{"formula": "GaN (space group P6_3mc) doped with 6.1×10²⁰ cm⁻³ of Ge replacing 1.39% of the N atoms", "case": "periodic array of neutral dopants, at the undoped r2SCAN lattice, no spin-orbit coupling", "xc": "DFT-r2SCAN", "remark": "not checked against measurements", "computed mean energy of the minority-spin in-gap impurity band above the valence band maximum [eV]": 1.04, "computed lower edge of the minority-spin impurity band in the gap relative to the VBM [eV]": 0.80, "computed in-gap impurity band (IB) upper edge for minority spin (VBM = 0) [eV]": 1.21, "occupancy of the minority-spin in-gap impurity band [%]": 67, "in-gap IB weight on Ge (minority spin, ↓) [%]": 29, "contribution of the atoms neighboring Ge to the minority-spin in-gap impurity band [%]": 25}